- AgSbP2Se6 monolayer with the CuInP2S6 prototype structure, relaxed from a polar start, dipole down: r²SCAN+rVV10 (remark: not checked against measurements; it has no polar well) distance between the top and bottom atomic planes 3.56 angstrom, electrostatic potential offset of the upper vacuum from the lower vacuum -0.002 V
- α-In2Se3-type Al2Se2Te monolayer ordered Se-Al-Te-Al-Se upward, relaxed from a polar seed structure with metal-anion tetrahedra below and octahedra above: r²SCAN+rVV10 (remark: not checked against measurements; another form is lower than the polar one) distance between the top and bottom atomic planes 6.55 angstrom, middle-anion height above the mean metal plane 0.376 angstrom, OOP 2D polarization (positive when pointing up) -15.14 pC/m, electrostatic potential offset of the upper vacuum from the lower vacuum -1.710 V